Simulation summary

AgInSn intermetallic (C2/m, No. 12), +2% strain applied along the [001] axis
functional: DFT (LDA)
calculated band gap: 0.00 eV

manganese aluminum germanide MnAl2Ge (Cmcm, No. 63), without spin polarization
functional: DFT (LDA)
density of states within about 0.4 eV of the Fermi level: 0.575 states/eV per atom
energy relative to the ferromagnetic start: 0.00 meV per Mn atom